Compound & Symmetry & System & Functional & Result & experiment \\
\hline
CoCr4CuO8 & No. 216 & at the lattice parameters of CoCuRh4O8 & RPBE & mean density of states in a window of roughly ±0.4 eV centred on E$_{F}$ 0.362 states/eV per atom; spin polarization ratio near the Fermi energy 87.72 %; maximum site-projected spin moment 2.809 μB & - \\
zinc-blende AlAs & F$\bar{4}$3m, cubic & biaxially strained by +1% in the (111) plane & PBE & lattice parameter a 5.758 Å; mass per unit volume 3.546 g cm⁻³; mean nearest-neighbour distance 2.483 Å; distance from aluminum to the closest atom in its first coordination shell 2.483 Å; longest Al bond length in the first coordination shell 2.497 Å; relative change in the (111) interplanar spacing -0.480 % & unstrained AlAs (cubic, F-43m): a = 5.662 Å; unstrained AlAs (zincblende, F-43m): density = 3.76 g/cm³ \\